DFT results

Compound & Space group & Functional & Softest optical mode frequency at q = 0 (negative if unstable) [cm^-1] \\
\hline
Ru4CuGa5 & P4/mmm, tetragonal & GGA-PBEsol & 64.64 \\